A C atom (in C6H20HfN3O3Sn; bonded to 3 H and N; one of 6 alike) of the adsorbed product of the step Hf-O-H* + Sn(NMe2)4 → Hf-O-Sn(NMe2)3* + HNMe2 (earlier: HfCl4 binds at O-H and loses Cl as HCl, then H2O replaces the grafted group's Cl with OH, releasing HCl (three times)) on α-cristobalite SiO2(101) with 4.9 single silanols per nm² (coverage 0.61 per nm²) was studied in r2SCAN+rVV10 (remark: the product may have lower forms), where its shortest C–H bond length equals 1.09 Å, its distance from C to its farthest bonded H neighbor equals 1.10 Å, its carbon–nitrogen bond length equals 1.45 Å and its vertical distance above the highest heavy atom of the adsorbate-free surface equals 4.2 Å.
Within r2SCAN+rVV10, a C atom (bonded to 2 H, C and Ru, and to 2 W of the surface) of intact adsorbed (2,4-dimethylpentadienyl)(ethylcyclopentadienyl)ruthenium on pristine tungsten (110) substrate (coverage 0.88 × 10¹⁴ cm⁻²) (remark: partly dissociated, with a bond stretched by over 18%) is found to have a shortest C–H bond length of 1.11 Å, a distance from C to its farthest bonded H neighbor of 1.16 Å, a d(C–C) of 1.47 Å, a carbon–ruthenium bond length of 2.34 Å, a shortest C(adsorbate)–W(surface) bond length of 2.43 Å and a d_max(C–W) to the surface of 2.62 Å.
Within r2SCAN+rVV10, a C atom (bonded to 3 H and Si; one of 3 alike) of intact adsorbed SiHMe3 on bare TiN(100) (coverage 0.86 per nm²) is found to have a shortest C–H bond length of 1.09 Å, a distance from C to its farthest bonded H neighbor of 1.10 Å, a carbon–silicon bond length of 1.87 Å and a vertical distance above the highest heavy atom of the adsorbate-free surface of 3.0 Å.
A C atom (bonded to 2 H, N and C) of intact adsorbed BuNH2 on a-Al2O3 functionalized with OH at 7.2 groups/nm² (coverage 0.90 × 10¹⁴ cm⁻²) was studied in r2SCAN+rVV10 (remark: one small patch, and a learned potential made the glass; the surface is metastable, as it has a lower form), where its shortest C–H bond length equals 1.09 Å, its distance from C to its farthest bonded H neighbor equals 1.10 Å, its carbon–nitrogen bond length equals 1.49 Å, its d(C–C) equals 1.52 Å and its vertical distance above the highest heavy atom of the adsorbate-free surface equals 0.5 Å.
Within r2SCAN+rVV10, a C atom (in C2H3O; bonded to 3 H and C) of reacted acetic acid (split into C2H3O (on N and Si) and OH (on Si)) on bare (0001)-oriented β-Si3N4 surface (coverage 0.67 × 10¹⁴ cm⁻²) (remark: the surface is metastable, as it has a lower form; other products may be lower) is found to have a shortest C–H bond length of 1.08 Å, a distance from C to its farthest bonded H neighbor of 1.09 Å, a d(C–C) of 1.48 Å and a vertical distance above the highest heavy atom of the adsorbate-free surface of 2.2 Å.
A C atom (bonded to 3 H and C) of intact adsorbed BuSH on bare C54-TiSi2(001) (coverage 0.64 per nm²) was studied in r2SCAN+rVV10 (remark: the thin slab distorts; the surface is metastable, as it has a lower form), where its shortest C–H bond length equals 1.09 Å, its distance from C to its farthest bonded H neighbor equals 1.11 Å, its d(C–C) equals 1.53 Å and its vertical distance above the highest heavy atom of the adsorbate-free surface equals 2.9 Å.
Within r2SCAN+rVV10, a C atom (in C9H24HfN3; bonded to 3 H and N; one of 3 alike) of the adsorbed product of the step N-H* + Hf(NEtMe)4 → N-Hf(NEtMe)3* + HNEtMe on NH2/H-terminated AlN(10-10) (one NH2 on each top-layer Al, one H on each top-layer N) (coverage 1.08 × 10¹⁴ cm⁻²) (remark: the product may have lower forms) is found to have a shortest C–H bond length of 1.09 Å, a distance from C to its farthest bonded H neighbor of 1.10 Å, a carbon–nitrogen bond length of 1.45 Å and a vertical distance above the highest heavy atom of the adsorbate-free surface of 4.2 Å.
Within r2SCAN+rVV10, a C atom (bonded to 3 H and C; one of 3 alike) of intact adsorbed tBuCOOH on pristine molybdenum (110) substrate (coverage 0.89 × 10¹⁴ cm⁻²) is found to have a shortest C–H bond length of 1.09 Å, a distance from C to its farthest bonded H neighbor of 1.10 Å, a d(C–C) of 1.53 Å and a vertical distance above the highest heavy atom of the adsorbate-free surface of 3.3 Å.
Within r2SCAN+rVV10, a C atom (in C4H12N2Si; bonded to 3 H and N; one of 4 alike) of reacted SiH2(NMe2)2 (split into C4H13N2Si (on Ru) and H (on Ru)) on bare Ru(0001) (coverage 0.99 per nm²) (remark: other products may be lower) is found to have a shortest C–H bond length of 1.09 Å, a distance from C to its farthest bonded H neighbor of 1.10 Å, a carbon–nitrogen bond length of 1.46 Å and a vertical distance above the highest heavy atom of the adsorbate-free surface of 4.1 Å.
A C atom (in C9H24N3Zr; bonded to 3 H and N; one of 3 alike) of the adsorbed product of the step O-H* + Zr(NEtMe)4 → O-Zr(NEtMe)3* + HNEtMe on hydroxylated m-ZrO2(-111) slab with 4.5 bridge-bonded OH per nm² of surface (coverage 0.75 × 10¹⁴ cm⁻²) was studied in r2SCAN+rVV10 (remark: the product may have lower forms), where its shortest C–H bond length equals 1.09 Å, its distance from C to its farthest bonded H neighbor equals 1.10 Å, its carbon–nitrogen bond length equals 1.47 Å and its vertical distance above the highest heavy atom of the adsorbate-free surface equals 1.4 Å.
A C atom (in CH3; bonded to 3 H, and to 2 Rh of the surface) of reacted AlMe2Cl (split into CH3AlCl (on Rh) and CH3 (on Rh)) on pristine rhodium (111) substrate (coverage 1.01 × 10¹⁴ cm⁻²) was studied in r2SCAN+rVV10 (remark: other products may be lower), where its shortest C–H bond length equals 1.09 Å, its distance from C to its farthest bonded H neighbor equals 1.17 Å, its shortest C(adsorbate)–Rh(surface) bond length equals 2.12 Å, its d_max(C–Rh) to the surface equals 2.31 Å and its vertical distance above the highest heavy atom of the adsorbate-free surface equals 1.9 Å.
A C atom (bonded to 3 H and Si; one of 3 alike) of intact adsorbed SiMe3(NMe2) on structurally distorted (100)-oriented cubic TaN with a bare surface (coverage 0.65 × 10¹⁴ cm⁻²) was studied in r2SCAN+rVV10 (remark: the thin slab distorts; the surface is metastable, as it has a lower form; at best metastable, as a reacted form is lower), where its shortest C–H bond length equals 1.09 Å, its distance from C to its farthest bonded H neighbor equals 1.10 Å, its carbon–silicon bond length equals 1.87 Å and its vertical distance above the highest heavy atom of the adsorbate-free surface equals 2.5 Å.
Within r2SCAN+rVV10, a C atom (bonded to 3 H and O) of intact adsorbed MeOH on hydroxyl-terminated wurtzite ZnO(0001) with bridging OH at a surface density of 5.6 nm⁻² (coverage 0.92 × 10¹⁴ cm⁻²) (remark: the slab has an unscreened polarization field; a bond of the surface opens) is found to have a shortest C–H bond length of 1.09 Å, a distance from C to its farthest bonded H neighbor of 1.10 Å, a carbon–oxygen bond length of 1.42 Å and a vertical distance above the highest heavy atom of the adsorbate-free surface of 1.5 Å.
Within r2SCAN+rVV10, a C atom (in C2H3O; bonded to 3 H and C) of reacted acetic acid (split into C2H3O (on Co and Si) and OH (on Si)) on bare CoSi2(111) slab whose topmost trilayer is Si–Co–Si (coverage 0.91 × 10¹⁴ cm⁻²) (remark: other products may be lower) is found to have a shortest C–H bond length of 1.09 Å, a distance from C to its farthest bonded H neighbor of 1.10 Å, a d(C–C) of 1.49 Å and a vertical distance above the highest heavy atom of the adsorbate-free surface of 2.6 Å.
A C atom (bonded to 3 H and C; C-C 1.51 Å) of intact adsorbed acetylacetone (enol) on bare Ir(111) (coverage 0.98 per nm²) was studied in r2SCAN+rVV10, where its shortest C–H bond length equals 1.09 Å, its distance from C to its farthest bonded H neighbor equals 1.10 Å and its vertical distance above the highest heavy atom of the adsorbate-free surface equals 3.2 Å.
A C atom (bonded to 3 H and N; one of 6 alike) of gaseous tris(dimethylamido)(isopropyl)tin (Sn(iPr)(NMe2)3) (isolated molecule) was studied in r2SCAN+rVV10, where its shortest C–H bond length equals 1.09 Å, its distance from C to its farthest bonded H neighbor equals 1.10 Å and its carbon–nitrogen bond length equals 1.45 Å.